cubic perovskite KCuF₃, neutral Cu vacancy (V(Cu)), 40 atoms per supercell, pure elements as reference / PET-MAD-S 1.6 (machine-learned potential) / formation energy 1.92 eV
Ag3In5Sn (space group Cm), neutral Ag vacancy (next to 2 Ag, 6 In and 2 Sn), 27-atom cell, from the pure elements / DFT-LDA (remark: doubtful: it includes the strain energy of another functional's geometry) / formation energy 0.21 eV
Al4P3As (space group Amm2), neutral P-on-Al antisite (site 1 of 5), 32-atom cell, from the pure elements / PET-OMat-S+D3(BJ) (machine-learned potential) / formation energy 2.74 eV
K2CrOF5 (space group C2/c), neutral O vacancy, 36-atom cell, from the pure elements / DFT (PBEsol) / formation energy 1.87 eV
Ba₂Pd₆AuB (space group No. 166), neutral Pd antisite on the Au site (Pd(Au)), 40 atoms per supercell, pure elements as reference / HSE06 hybrid DFT (remark: doubtful: it includes the strain energy of another functional's geometry) / formation energy 0.44 eV
MgY2HfO6 (space group R3), neutral Y vacancy (site 2 of 2), 40-atom cell, from the pure elements / r2SCAN-L (remark: doubtful: it includes the strain energy of another functional's geometry) / formation energy 12.65 eV
CdZnSeTe (space group No. 24), neutral Se vacancy (V(Se)) (site 1 of 2), 32 atoms per supercell, pure elements as reference / DFT (PBEsol) / formation energy 2.97 eV
AlB2-type ScZn₂, neutral Zn antisite on the Sc site (Zn(Sc)), 36-atom host supercell, Sc-rich regime / DFT (PBEsol) / formation energy 1.96 eV
Ag₇Al (space group No. 225), neutral Al vacancy (V(Al)), 32-atom host supercell, Al-rich regime / r2SCAN meta-GGA (remark: doubtful) / formation energy 1.19 eV
In₂SnTe (space group No. 122), neutral In vacancy (V(In)), 32 atoms per supercell, pure elements as reference / PET-OMat-S (machine-learned potential) / formation energy 1.26 eV
V₆RhCu (space group No. 200), neutral Cu vacancy (Vac(Cu)), 32 atoms per supercell, pure elements as reference / HSE06 hybrid DFT (remark: doubtful: it includes the strain energy of another functional's geometry) / formation energy 3.05 eV
CaPb₄S₅ (space group No. 87), neutral H interstitial (Hᵢ), 40 atoms per supercell, pure elements as reference / DFT (PBEsol) (remark: doubtful) / formation energy 1.20 eV
alpha-cristobalite GeO2 (space group P41212), neutral Ge vacancy, 24-atom cell, O-rich / DFT-LDA (remark: doubtful: it includes the strain energy of another functional's geometry) / formation energy 6.31 eV
CaSn₂S₅ (space group No. 59), neutral Sn interstitial (Snᵢ), 32 atoms per supercell, pure elements as reference / HSE06+D3(BJ) (remark: doubtful: it includes the strain energy of another functional's geometry) / formation energy 0.05 eV
Zr₃TiC₂Sn₂ (space group No. 156), neutral Sn antisite on the Ti site (Sn(Ti)), 32 atoms per supercell, pure elements as reference / DFT-LDA (remark: doubtful: it includes the strain energy of another functional's geometry) / formation energy 3.87 eV
PuPt (space group No. 63), neutral Pu vacancy (V(Pu)), 24-atom host supercell, Pt-rich regime / GAM (remark: doubtful: it includes the strain energy of another functional's geometry) / formation energy 1.65 eV
Mg₂La₃In₄ (space group No. 12), neutral Mg antisite on the In site (Mg(In)) (3-fold site), 36 atoms per supercell, pure elements as reference / DFT (PBEsol) / formation energy 0.92 eV
LaZr2Ir2 (space group I4/mmm), neutral Ir interstitial, 25-atom cell, from the pure elements / r2SCAN+SOC (remark: doubtful: it includes the strain energy of another functional's geometry) / formation energy -0.25 eV
Zr₂S₃ (space group No. 12), neutral Zr vacancy (V(Zr)) (site 1 of 3), 30-atom host supercell, S-rich regime / HSE06 hybrid DFT (remark: doubtful: it includes the strain energy of another functional's geometry) / formation energy -1.51 eV
SrCa8Pd6 (space group R-3), neutral Pd vacancy, 30-atom cell, from the pure elements / r2SCAN meta-GGA / formation energy 1.62 eV
Zr₅Sn₃S (space group No. 193), neutral S vacancy (V(S)), 36 atoms per supercell, pure elements as reference / r2SCAN+D3(BJ) (remark: doubtful: it includes the strain energy of another functional's geometry) / formation energy 3.21 eV
Mg₃YCu₈ (space group No. 1), neutral Mg vacancy (V(Mg)) (next to 12 Cu, 1 Mg and 3 Y), 36 atoms per supercell, pure elements as reference / r2SCAN meta-GGA / formation energy 1.12 eV
BaYMn4P4 (space group P4/mmm), neutral Ba-on-Y antisite, 40-atom cell, from the pure elements / r2SCAN meta-GGA / formation energy 2.75 eV
BaPt₄In₆ (space group No. 187), neutral In antisite on the Pt site (In(Pt)) (8-fold site), 33 atoms per supercell, pure elements as reference / HSE06 hybrid DFT (remark: doubtful: it includes the strain energy of another functional's geometry) / formation energy 1.32 eV